crystal	system	measured	theory	lowest Γ-point phonon frequency excluding acoustic modes (imaginary reported as negative) [cm^-1]	mean clamped-ion dielectric constant
sellaite (MgF₂)	-3% [100] uniaxial strain	unstrained MgF2 (rutile, P42/mnm): electronic permittivity = 1.9	PBEsol	84.77	2.003